DFT results

[r2SCAN+rVV10] otherwise H-terminated Si(110), gain peak (mostly the Sb-H stretch of SbH2 bonded to Si) in the infrared difference spectrum (after less before, reacting groups only, field normal to the surface, 20 cm-1 line width) of the step SbH3(g) → SbH2* + H* (at two bonded surface atoms (bare Si and bare Si)), cell covering 1.3 square nanometres (remark: not checked against measurements; this method's intensities are noisy on Si and Ge, and weak ones by twofold or more; the product may have lower forms): IR intensity gained per cell (single-line equivalent at equal height) = 26 km/mol
[HSE06] IGZO (P2/m), substitutional selenium impurity at the oxygen site, Ga and Zn ordered in rows, charge +3, spin 1/2, on the O site with 1 Ga and 3 In at a mean 2.15 Å, about C1 symmetry, nucleus: Ga with 4 O at 1.81 to 1.93 Å and 1 Se at 2.63 Å, 2.63 Å from the atom with the most spin (remark: this charge is never the stable one; the isotropic part lacks core polarization): A_iso(⁶⁹Ga) = -28.1 MHz, dipolar hyperfine coupling T(⁶⁹Ga) (A∥ = A_iso + 2T) = 2.68 MHz
[r2SCAN+rVV10] vacuum-separated HfO2 (011) slab containing 8 cation layers and constructed from the monoclinic structure (space group P21/c), 1 O replaced by NH on each surface per 37 Å² cell (remark: not checked against measurements): surface stress f along the 5.09 Å cell axis (f > 0 for tension) = -1.06 N/m, transverse surface stress (90° to the 5.09 Å cell axis, tensile > 0) = 2.51 N/m, magnitude of the shear component of the surface stress along the 5.09 Å axis = 0.84 N/m
[r2SCAN+rVV10] amorphous SiO2 with 4.1 OH per nm², reaction O-H* + Hf(NO3)4 → O-Hf(NO3)3* + HNO3 at a full inhibitor layer of acetic acid (bound by AcOH + OH* → C2H3O2* + H2O; 3.4 per nm²), less one molecule per cell,, 1.45 nm² cell (remark: one patch of a glass that a learned potential made; the slab has a lower form): partial charge of the reacting H atom at the transition state from Bader analysis = 0.64 e, partial charge of the reacting Hf atom at the transition state from Bader analysis = 2.73 e
[DD-PBE0 on r2SCAN geometries] interstitial Mo atom in amorphous SiOC with 9% C and no H, net charge +1, Fermi energy at midgap, cell average over ground-state sites (remark: not checked against measurements; the glass is a bond-switching model): E_sol vs. isolated Mo atom = -1.50 eV
[transition-state theory on rev-vdW-DF2//r2SCAN+rVV10] bare Mo(110) surface, reaction Si(nPr)(OMe)3 → SiC5H13O2* + CH2O* + H* (in which further bonds part too; Si(nPr)(OMe)3 = trimethoxy(propyl)silane), supercell area 1.12 nm², p_gas = 10 Pa (remark: this method missed its lab check on sticking probabilities; with estimated vibrations): log10 of the probability of reaction per gas-surface collision at 250 °C = 0.0
[r2SCAN+rVV10] coincidence interface of Ir(111) with Ti-terminated TiN(111), coincidence-site match of 16:13 surface cells, θ = 13.9°, TiN strain 0.8%, 0.8% (remark: the same calculation in r2SCAN missed its lab check; an idealized interface): thermodynamic work of adhesion = 6.51 J m-2
[r2SCAN] a-GaZnO (Ga:Zn = 5:1), Ga atom (bonded to 4 O; 3.85 Å from the defect) (the higher in coupling of 2 such) at interstitial H (charge +1; as a hydroxyl; nearest metals Ga at 2.5 Å, Ga at 2.5 Å, Zn at 2.6 Å, Zn at 2.9 Å and Ga at 3.1 Å) (remark: such values missed their lab check; a learned potential made the glass): ⁷¹Ga quadrupolar coupling constant C_Q = 18.0 MHz, quadrupolar asymmetry parameter η_Q = 0.76
[RPBE//rev-vdW-DF2] reaction Ru(PhEt)(chd)* → Ru(PhEt)* + chd* on Ru(10-15), PhEt: ethylbenzene, chd: 1,3-cyclohexadiene (remark: this method puts whole depositions too far uphill; a bond is so stretched that an adsorbate may be little more than its pieces): ΔE_rxn (species adsorbed separately) = -0.87 eV
[optB88-vdW//rev-vdW-DF2] reaction Ir(EtCp)(cod)* → Ir(cyclo[CCH2CH2CHCHCH2CH2CH])(EtCp)* + H* on Ir(111) precovered with 3.7 NH per nm², 1.61 nm² cell, cod: 1,5-cyclooctadiene (remark: the same calculation in rev-vdW-DF2 missed its lab check on clean surfaces' barriers; the search may have missed a lower arrangement of the layer; any barrier to entering the layer is left out): energy of the activated complex relative to the reactant in the gas phase = -0.59 eV
[r2SCAN+rVV10] bare Cu(111), reaction Mo(cht)(CO)3 → Mo(cht)(CO)2* + CO* (Mo(cht)(CO)3 = tricarbonyl(cycloheptatriene)molybdenum), 0.88 nm² cell: partial charge of the reacting Mo atom at the transition state from Bader analysis = 1.23 e, partial charge of the reacting C atom at the transition state from Bader analysis = 0.82 e
[HSE06] zinc-blende ZnS (F-43m), sulfur vacancy, ground-state configuration in each charge state (remark: not checked against measurements): minimum principal component of the elastic dipole tensor for q = 0 (positive = expansive) = -10.7 eV, middle principal value of the elastic dipole tensor P_ij at q = 0 (positive = expands the crystal) = -10.7 eV, largest eigenvalue of the defect force-dipole tensor at charge 0 (positive when the defect expands the lattice) = -4.4 eV
[PBE0-D3(BJ)//ωB97X-D3(BJ)] the gas-phase ion-pair formation e⁻ + GeEtCl → GeEt⁺ + Cl⁻ + e⁻ (remark: not checked against measurements): thermochemical threshold E_th(0 K) = 7.46 eV
[r2SCAN+rVV10] pristine W(110), surface W atom (bonded to 10 W, and to C of the adsorbate; 0.1 Å above the adsorbate-free surface's top heavy atom; one of 3 alike) beside reacted AlMe2(OiPr) (split into C4H10AlO (on W) and CH3 (on W)), adsorbed at an areal density of 0.88/nm² (remark: other products may be lower): minimum W–W bond length = 2.71 Å, max. W-W bond distance = 3.15 Å, W–C(ads) bond length = 2.45 Å
[rev-vdW-DF2] elementary step Si3H8* → SiH3SiH2* + SiH3* on Si-terminated IrSi(011) (b < a < c setting) (remark: this method missed its lab check; it probably has a faster way to split; only an estimate, as no saddle converged): intrinsic activation energy of the surface step, from the adsorbed reactant = 0.00 eV, energy of the activated complex relative to the reactant in the gas phase = -0.60 eV
[HSE06 on r2SCAN+rVV10 geometries] B3 (zinc blende) Al0.75Sc0.25N containing 12.5 at.% substitutional Mg (cation-site basis) and 4.17% compensating V_N (N-site basis), unstressed, disorder represented by a single Al30Sc12Mg6N46 quasirandom cell (remark: this method missed its lab check): calculated band gap (counting any defect levels) = 2.1 eV
[optB88-vdW//r2SCAN+rVV10] bare TiN(100), bis(ethylbenzene)molybdenum adsorbed on a full inhibitor layer of 3-hexyne (bound by hexyne → C6H9* + ½ H2; 2.8 per nm²), 1.78 nm² cell (remark: not checked against measurements; a structure isn't fully relaxed; its electronic state is in doubt): ΔE_ads for the molecularly adsorbed state (negative = stable) = -1.03 eV
[PBEsol on r2SCAN geometries] niobium carbide (Fm-3m), neutral niobium vacancy (remark: not checked against measurements; the ideal crystal is unstable in this method): E_f (bulk Nb reference) = 4.94 eV
[RPBE//r2SCAN+rVV10] hydroxylated hexagonal La2O3(0001), with 10.0 OH per nm², reaction O-H* + AlCl3 → O-AlCl2* + HCl (first ligand exchange), 1.20 nm² cell (remark: r2SCAN+rVV10 missed its lab check on barriers; the saddle may be that of another motion): E_a (relative to an intermediate) = 1.18 eV, apparent activation energy (TS relative to the separated reactants) = -1.59 eV, reverse reaction barrier measured from an intermediate = 0.82 eV, effective energy barrier including the desorption step (largest climb from any state to any later state) = 1.18 eV